According to PET-OMAD-S+D3(BJ) (machine-learned potential), ordered MgSi0.75Ge0.25N2 (P1) (uniaxially strained by +2.4% along [010]) has a volume of 11 Å³/atom.
According to PBEsol, Ga6AlAs7 (R3m) has a volume of 23 Å³/atom.